Calculated properties

Formula & System & Method & Remark & Defect charge transition energy (+1/0) above the valence band edge of orthorhombic Hf0.5Zr0.5O2 [eV] \\
\hline
interstitial H near the interface of orthorhombic Hf0.5Zr0.5O2(100) on amorphous SiO2 & 2.7 Å into the amorphous SiO2 from interface 2, bonded to 1 O at charge +1, bonded to 1 Si + 1 Zr at charge -1 & DFT (r2SCAN) & one site in one model; one charge is only metastable; its depth differs with its charge; the same calculation in HSE06 missed its lab check & 5.86 \\